Simulation summary

SnVTi2 [P4/mmm] | PET-OMat-S (machine-learned potential) | VRH shear modulus G: 49.29 GPa | isotropic Young's modulus in the Voigt–Reuss–Hill (VRH) scheme: 129.4 GPa | elastic constant C11: 152.5 GPa | elastic constant C12: 106.3 GPa | elastic constant C13: 84.11 GPa | elastic constant C33: 183.7 GPa
GaYF6 [Fm-3m], (001) slab, 8.1 Å film | HSE06 | mean nearest-neighbor separation: 1.916 Å | geometric slab thickness excluding atomic radii: 8.015 Å | shortest interatomic distance: 1.750 Å
Y2Ba2Ge2O [I4/mmm], (100) slab, 4.6 Å film | PBEsol | γ_surf: 0.83 J/m^2
Pb4MgS4Se [C2/m] | PBEsol | v_t (polycrystal): 2.040 km s⁻¹ | Debye temperature from elastic constants: 232.1 K
Au2Sb [P63/mmc], (11-20) surface, 6.2 Å film | r²SCAN | average DOS within approximately ±0.2 eV of the Fermi level: 0.557 states/eV per atom
Ni2Ru2Mo [Fmm2] | optB88-vdW | average DOS within approximately ±0.4 eV of the Fermi level: 1.308 states/eV per atom
Hf2AlSi2 [Immm] | r²SCAN | length of lattice vector a: 3.842 Å | cell length b: 5.567 Å | c-axis length: 7.756 Å | density ρ: 8.812 g/cm3 | mean nearest-neighbor separation: 2.554 Å | shortest interatomic distance: 2.372 Å
InRh4Sr2As3 [C222] | HSE06 | average DOS within approximately ±0.4 eV of the Fermi level: 0.407 states/eV per atom
GaIn3PSb3 [R3m], neutral antimony monovacancy (next to 1 Ga and 3 In), 32-atom cell | PBEsol | average DOS within approximately ±0.4 eV of the Fermi level: 0.177 states/eV per atom
Y5Pd4In [P4/mmm], (101) surface, 13.7 Å film | r²SCAN | vacuum work function: 3.67 eV
ZnCN2 [R-3m], neutral zinc monovacancy, 32-atom cell | r²SCAN | average outward movement of the atoms coordinating the defect site: 0.146 Å | maximum change in position of a host atom: 0.152 Å
AgF2 [I4/mcm], (101) slab, 11.1 Å film | r2SCAN+rVV10 (remark: doubtful: the cells may differ in a second way, such as a distortion that only some of them made, so their differences needn't come from the stated change) | vacuum work function: 6.78 eV